Relaxed structures from a DFT study of Hf on Zn's site near the interface of amorphous HfO2 on amorphous InGaZn4O7

They can include metastable forms and reference structures, such as a clean host or a free molecule. Learned potentials proposed many of the starting structures, and made any amorphous part.

A periodic cell (Ga22Hf81In22O314Zn87, charge +2), relaxed in HSE06:
526
Lattice="11 11 0 -11 11 0 0 0 26.5684" pbc="T T T"
O -6.604 8.615 0.133
O 4.402 8.613 0.106
O -0.048 7.114 0.544
O -0.046 18.114 0.546
O 2.953 6.48 0.634
O 2.95 17.488 0.652
In 1.48 2.511 0.847
In 1.484 13.514 0.844
O -4.214 8.968 0.893
O 6.787 8.972 0.897
O -1.281 9.5 0.87
O -1.275 20.497 0.881
Zn 0.166 10.787 1.039
Zn 0.174 21.785 1.047
Zn -3.655 7.099 1.096
Zn -3.663 18.099 1.088
O -4.835 5.547 1.308
O -4.835 16.539 1.306
Zn -8.147 8.376 1.404
Zn 2.857 8.382 1.38
Zn -5.1 12.791 1.42
Zn 5.9 12.794 1.419
O 1.304 4.475 1.46
O -9.14 9.963 1.538
O 1.863 9.972 1.504
In -3.01 10.512 1.546
O -5.841 10.978 1.507
O 5.158 10.979 1.507
O 1.299 15.473 1.474
In 7.995 10.516 1.55
Zn 4.414 6.026 1.939
O -0.123 1.583 2.018
O -0.121 12.581 2.014
Zn 4.413 17.018 1.951
Zn -0.821 7.928 2.168
Zn -7.676 11.07 2.174
Zn 3.322 11.07 2.172
Zn -0.822 18.922 2.175
O -3.172 12.43 2.271
O 7.823 12.431 2.28
Zn -5.453 9.164 2.459
Zn 5.547 9.173 2.465
O -8.369 12.875 2.481
O 2.629 12.877 2.48
O -5.58 14.21 2.625
O 5.407 14.226 2.602
Ga -1.69 2.358 2.746
O -2.096 4.118 2.664
Zn -4.074 4.367 2.677
Ga -1.687 13.357 2.739
O -2.094 15.117 2.669
Zn -4.072 15.367 2.675
O -2.558 7.24 2.777
O 4.245 7.831 2.826
O -2.566 18.231 2.769
O -6.737 7.814 2.87
Zn 1.494 5.175 3.204
Zn 1.463 16.164 3.227
O 3.468 5.447 3.615
O -3.948 9.952 3.561
O 7.048 9.962 3.568
O 3.444 16.437 3.612
Zn 0.987 1.856 3.722
O 0.125 6.49 3.672
Zn 0.993 12.854 3.715
In -7.26 14.212 3.742
In 3.737 14.219 3.737
O 0.111 17.511 3.665
O -0.721 9.158 3.91
O -0.753 20.17 3.941
O -7.012 10.56 4.023
O 3.979 10.589 4.032
In -1.935 5.691 4.097
In -1.943 16.688 4.105
O 1.739 3.539 4.442
Zn 8.197 8.631 4.355
Zn -2.769 8.665 4.389
Zn -5.219 11.194 4.404
Zn 5.779 11.224 4.404
O -1.044 1.884 4.491
Ga 3.666 7.115 4.514
O -1.035 12.878 4.484
O 1.732 14.524 4.466
Ga 3.62 18.1 4.523
O -3.89 4.888 4.597
O 2.199 8.352 4.6
O -3.895 15.865 4.608
O 2.179 19.364 4.6
Zn -0.851 10.938 4.683
Zn 10.111 10.948 4.719
Ga 0.413 7.937 4.777
Ga 0.394 18.948 4.789
O 5.012 13.088 5.05
O -9.716 11.326 5.113
O 1.268 11.305 5.111
O -5.991 13.041 5.054
Ga -8.278 10.048 5.177
Ga 2.732 10.036 5.187
Zn -4.647 14.347 5.432
Zn 6.373 14.377 5.465
O -2.746 18.188 5.648
O -2.722 7.206 5.67
O 5.041 7.421 5.683
O -6.073 7.275 5.838
Zn 1.019 4.675 5.913
O -0.98 4.953 5.861
O -0.966 15.951 5.855
Zn 1.047 15.654 5.961
Zn -4.504 17.153 6.013
Zn -1.447 3.051 6.089
Zn -4.403 6.153 6.058
O -2.098 10.43 6.073
Zn -1.453 14.06 6.057
O 8.914 10.492 6.162
O 2.289 6.084 6.336
O 2.283 17.097 6.3
O -4.98 10.81 6.413
O 5.994 10.874 6.401
O 0.059 7.946 6.576
O 0.042 18.943 6.59
Ga 1.205 1.345 6.673
Ga 1.174 12.341 6.66
O -3.24 13.42 6.721
Zn 5.357 9 6.764
Zn -6.317 12.264 6.786
Zn 4.654 12.344 6.782
O 7.75 13.45 6.753
O -5.684 15.54 6.815
O 0.442 2.971 6.93
Zn -5.731 8.964 6.861
O 3.288 9.502 6.903
O -7.71 9.563 6.898
Ga -3.318 11.513 6.896
O 5.406 15.536 6.865
Ga 7.66 11.543 6.965
O 0.416 13.965 6.972
Zn 3.978 16.751 7.192
In -1.535 6.555 7.317
Zn -0.851 9.569 7.328
In -1.574 17.568 7.292
Zn 3.669 5.311 7.442
O 2.834 12.125 7.431
Zn -0.848 20.581 7.374
O -8.131 12.162 7.467
Zn 1.963 7.658 7.568
Zn 1.89 18.609 7.606
O 0.11 11.278 7.737
O 0.211 0.24 7.763
O -3.363 5.559 8.022
O -3.402 16.535 7.986
O -4.744 8.331 8.427
O 6.331 8.373 8.381
In -4.495 14.725 8.351
In 6.574 14.687 8.424
Ga -8.359 10.447 8.504
Ga 2.68 10.458 8.48
O -5.673 13.007 8.485
O 5.206 13.067 8.521
Zn 0.658 3.897 8.706
O -0.309 5.584 8.734
O -1.63 8.421 8.743
O -3.066 11.277 8.71
O -0.424 16.538 8.725
O 7.661 11.296 8.773
Zn 0.492 14.847 8.758
O 3.503 17.873 8.765
O -1.637 19.397 8.758
O 2.63 4.142 8.866
O 3.508 6.908 8.865
O 1.456 9.105 8.87
O 1.486 20.046 8.912
Zn -7.69 13.359 9.186
O 2.339 15.019 9.235
Zn 3.317 13.383 9.251
Ga 0.251 0.938 9.473
Zn 4.625 8.377 9.499
Ga 0.309 11.871 9.454
O 4.183 10.273 9.625
Zn 5.722 11.581 9.641
In -4.257 17.5 9.6
In -4.276 6.468 9.651
Zn -6.469 8.295 9.716
O -6.843 10.227 9.67
O -0.286 2.615 9.824
In -3.347 9.309 9.771
In 7.68 9.38 9.814
O -0.644 13.43 9.809
Zn -5.505 11.687 9.887
O -8.951 11.785 9.887
O 2.052 11.799 9.877
O -5.604 15.88 10
O 5.329 15.922 10.055
In -0.099 8.907 10.271
Hf -2.515 12.411 10.306
In -0.11 19.963 10.292
In 3.317 5.513 10.418
O 10.084 10.899 10.38
O -3.545 14.13 10.394
O 7.35 14.142 10.406
In 3.258 16.512 10.388
Ga -0.759 16.958 10.447
Ga -0.719 5.901 10.466
O -0.881 10.907 10.452
Zn 8.239 12.371 10.456
O -2.561 6.109 10.888
O 6.042 7.975 10.88
O -4.77 8.06 10.937
O -2.586 17.146 10.895
O -3.993 11.134 11.036
O -6.774 13.007 10.959
O 0.499 7.125 11.088
O 6.884 10.998 11.111
O 4.089 13.08 11.09
O 0.476 18.139 11.053
Zn -5.459 14.427 11.372
Zn 5.561 14.375 11.381
O -2.055 8.873 11.463
O -2.089 19.89 11.494
Zn -2.576 4.259 11.644
O -7.257 7.324 11.557
In -7.766 10.934 11.58
In 3.343 10.983 11.578
O -0.567 4.563 11.738
Zn -2.576 15.376 11.706
O -0.548 15.547 11.661
Zn -0.217 2.643 11.785
Zn -0.226 13.668 11.841
O 1.592 9.814 11.945
O 2.409 4.497 11.974
O -9.505 9.833 11.966
O 3.69 6.891 12.086
Zn 2.013 18.977 12.099
Zn 2.034 7.954 12.184
O 2.409 15.743 12.196
Zn -1.542 10.518 12.336
Zn 9.42 10.642 12.252
O -1.956 12.557 12.312
O 9.079 12.619 12.3
Zn -8.214 13.626 12.399
Zn 2.759 13.735 12.391
Zn -2.725 7.388 12.531
Ga 5.147 7.927 12.602
Ga -5.84 8.016 12.606
O 4.713 9.716 12.595
O -6.221 9.84 12.587
Zn -2.717 18.438 12.587
Zn -4.579 10.837 12.949
O 1.041 12.848 12.935
O 1.022 1.841 12.984
Zn 6.367 10.768 12.963
Zn 0.6 16.462 13.063
Zn 0.341 5.553 13.165
O -5.852 15.019 13.169
O 5.144 14.991 13.209
O -4.477 7.011 13.417
O 6.537 7.015 13.438
O -7.311 12.004 13.404
O 3.721 11.899 13.501
O -2.823 4.093 13.562
Zn 3.42 5.134 13.568
O -2.83 15.092 13.567
Zn 1.099 10.838 13.71
Zn -10.005 10.884 13.74
O 1.44 18.149 13.73
O 1.386 7.106 13.795
O -4.457 12.641 13.775
O 6.539 12.598 13.818
Zn 3.498 15.973 13.83
O -1.44 6.644 13.88
O -0.756 9.954 13.939
Ga -2.742 13.286 13.947
Ga 8.263 13.266 13.88
O -1.434 17.65 13.864
O -0.819 20.965 13.884
Zn -4.503 5.076 13.973
Zn -4.537 16.087 14.029
O -3.752 9.591 14.211
O 7.172 9.573 14.297
Zn -0.245 19.117 14.318
O 2.948 3.228 14.415
Zn -0.254 8.109 14.409
O 2.928 14.134 14.418
O -6.498 8.166 14.591
Zn 4.082 10.228 14.64
Zn -6.932 10.308 14.598
O -0.08 15.257 14.586
O -0.107 4.263 14.674
O 4.521 8.192 14.739
Hf 4.803 13.191 14.716
Hf -6.205 13.28 14.669
O 2.189 9.681 14.912
O -8.799 9.755 14.893
Hf 1.13 2.707 14.986
Hf 1.098 13.665 15.003
O -1.646 12.526 15.191
O 9.293 12.514 15.198
Hf -1.752 5.248 15.397
O 3.118 5.745 15.417
Hf -2.246 10.304 15.413
Hf 8.742 10.31 15.401
Hf -1.709 16.263 15.357
Hf 2.572 18.727 15.401
Hf 2.582 7.692 15.459
Hf -4.485 7.83 15.519
O 3.054 16.76 15.522
O -3.746 5.881 15.616
Hf 6.512 7.844 15.553
O 0.995 11.815 15.565
O -10.032 11.875 15.608
O -3.714 16.895 15.628
O -6.242 11.704 15.974
O -5.872 14.778 16.021
O -2.535 8.328 16.111
O 4.766 11.666 16.052
O 5.038 14.758 16.061
O 0.648 18.917 16.122
O -2.519 19.334 16.128
O -2.833 3.743 16.234
O 0.652 7.897 16.196
O -2.797 14.74 16.208
O -3.477 11.485 16.503
O -0.738 9.96 16.643
O 7.536 11.441 16.572
O -0.726 20.98 16.618
O 1.821 3.322 16.81
O 1.773 14.306 16.802
O -5.16 9.137 16.927
Hf -9.676 10.29 16.877
Hf 1.322 10.266 16.887
O -5.606 6.605 16.988
O 5.384 6.567 17.019
O 5.877 9.092 17.032
Hf 3.383 4.632 17.107
O -1.161 17.015 17.127
O -1.202 6.017 17.161
O -8.084 8.765 17.163
O 2.906 8.774 17.21
Hf 8.724 13.054 17.237
Hf 3.339 15.612 17.199
Hf -2.279 13.068 17.257
Hf -4.428 4.688 17.385
Hf -4.397 15.722 17.387
Hf -0.877 8.014 17.522
Hf -0.874 19.026 17.474
Hf -5.16 11.091 17.64
Hf 5.848 11.06 17.698
O -0.772 3.496 18.053
O -9.05 11.713 18.078
O 1.938 11.712 18.067
O -0.774 14.501 18.073
Hf -6.518 7.929 18.175
Hf 4.477 7.92 18.207
O -0.85 1.015 18.297
O 2.963 6.223 18.284
O -0.839 12.02 18.283
O 7.229 13.847 18.334
O -3.758 13.891 18.336
O 2.997 17.241 18.362
Hf 0.898 2.31 18.512
Hf 0.886 13.3 18.526
O -6.123 15.26 18.48
O 4.875 15.263 18.519
O 0.377 20.368 18.627
O -3.351 5.777 18.736
O 0.332 9.404 18.667
O -3.307 16.817 18.737
O -2.268 8.671 18.912
O -6.24 9.882 18.942
O -2.221 19.66 18.925
O 4.733 9.869 18.988
O -3.485 11.33 18.957
O 7.489 11.282 19.029
O 2.308 3.802 19.205
Hf -1.484 5.073 19.198
O -5.916 12.488 19.182
O 5.084 12.479 19.225
O 2.322 14.811 19.178
Hf -1.44 16.104 19.2
O 0.298 6.883 19.318
O 0.287 17.836 19.323
Hf -1.64 10.602 19.573
Hf 9.351 10.603 19.579
O -5.371 7.437 19.832
O 5.645 7.413 19.836
Hf 1.838 5.678 20.067
Hf -6.826 14.229 20.077
Hf 4.178 14.218 20.112
Hf 1.837 16.674 20.108
Hf -3.347 7.701 20.308
Hf 7.669 7.686 20.298
Hf -3.799 12.99 20.319
Hf 7.195 12.973 20.337
O -2.361 3.614 20.381
Hf 1.074 8.769 20.391
O -2.355 14.635 20.388
Hf 1.069 19.768 20.381
O 0.624 1.996 20.514
Hf -6.648 10.968 20.533
O 0.623 12.997 20.522
O 2.768 7.565 20.589
O -8.603 10.304 20.555
O 2.39 10.313 20.572
Hf 4.348 10.963 20.572
O -0.067 4.678 20.715
O -0.055 15.664 20.738
O 2.732 18.56 20.662
O -2.022 12.121 20.835
O -2.028 6.398 20.913
O 8.977 12.113 20.857
O -2.018 17.394 20.933
O -0.127 21.334 21.045
O -0.13 10.339 21.059
O -5.118 14.409 21.098
O 5.889 14.408 21.112
O 3.556 4.987 21.172
O -7.671 12.66 21.161
O 3.321 12.662 21.188
O 3.544 15.96 21.202
O -2.655 9.515 21.273
O 8.349 9.507 21.287
O -4.844 11.509 21.403
O 6.15 11.51 21.443
Hf -0.99 2.724 21.573
Hf -0.998 13.733 21.578
Hf -6.315 7.39 21.675
Hf 4.691 7.381 21.669
Hf -9.419 11.711 21.83
Hf 1.57 11.712 21.847
O -6.298 9.449 21.881
O 4.711 9.435 21.9
O -0.056 7.981 22.066
O -0.05 18.976 22.064
O -4.298 7.995 22.163
O 6.711 7.975 22.157
O 1.396 5.946 22.294
O 1.393 16.928 22.325
Hf -0.785 5.888 22.448
Hf -0.787 16.888 22.473
O -5.259 5.888 22.63
O 5.73 5.879 22.641
Hf -4.428 10.048 22.72
Hf 6.595 10.027 22.719
O -3.162 13.524 22.654
O 7.837 13.528 22.662
Hf -1.125 9.86 22.85
Hf -1.116 20.854 22.846
O -0.153 1.157 22.938
O -0.167 12.151 22.948
O 1.733 3.265 22.968
O -9.382 9.723 22.991
O 1.627 9.714 23
O 1.721 14.247 22.973
Hf -4.467 15.066 22.959
Hf 6.536 15.072 22.969
Hf 2.952 4.69 23.127
O -0.705 3.943 23.186
O -0.712 14.938 23.201
Hf 2.94 15.669 23.155
O 3.55 7.27 23.348
O -2.731 5.491 23.422
O -2.733 16.484 23.429
O 3.561 18.273 23.361
Hf 1.521 7.703 23.467
O -2.729 10.882 23.549
Hf 1.533 18.706 23.457
O 8.283 10.878 23.556
O -6.386 14.486 23.626
O 4.616 14.485 23.633
O -2.175 8.274 23.788
O -8.632 11.995 23.766
O 2.364 11.987 23.778
O -2.165 19.265 23.784
Hf -3.894 7.077 24.092
Hf -3.89 18.072 24.093
O -5.278 11.589 24.215
O 5.727 11.591 24.234
Hf 0.54 2.473 24.487
O -0.051 6.716 24.472
O -4.966 8.885 24.495
O 6.057 8.887 24.493
Hf 0.53 13.465 24.496
O -0.041 17.721 24.476
Hf -3.25 12.506 24.639
Hf 7.757 12.506 24.639
O -0.217 9.66 24.731
O -0.216 20.663 24.733
O 2.448 5.681 24.847
Hf -6.947 12.889 24.848
Zn -1.864 4.14 24.884
Hf 4.06 12.881 24.851
O -3.828 14.571 24.949
Zn -1.869 15.136 24.895
O 2.457 16.683 24.868
Hf -9.162 10.437 24.977
Hf 1.841 10.431 24.989
O 7.18 14.576 24.956
O -1.458 2.1 25.09
O -1.469 13.098 25.105
O -5.407 6.118 25.244
O 5.596 6.118 25.247
O 2.149 8.413 25.276
O 2.157 19.424 25.268
Hf 3.907 7.16 25.45
Hf -7.091 7.166 25.461
O 2.394 2.901 25.593
Hf -1.154 8.092 25.637
O 2.394 13.905 25.589
Hf -1.148 19.093 25.639
O -0.015 4.106 25.73
O -7.34 11.025 25.744
O 3.663 11.023 25.75
O -0.017 15.104 25.739
O -2.81 6.99 25.901
O -2.805 17.989 25.902
O 0.823 0.877 26.043
Hf 5.561 10.186 26.048
O 0.82 11.88 26.042
Hf -5.448 10.184 26.05
Zn -5.1 15.398 26.242
Zn 5.903 15.401 26.247
O -3.727 11.385 26.297
O 7.284 11.388 26.303
Hf 1.088 5.637 26.393
O -5.895 13.601 26.374
O 5.105 13.604 26.373
Hf 1.089 16.635 26.405
